Simulation summary

Q: What does r2SCAN give for Sr₂Au₃Zn₄Al (space group #115)?
A: The ε_2 at 3 eV excluding the intraband (Drude) term is 5.9 and the ε_2 at 5 eV excluding the intraband (Drude) term is 5.6.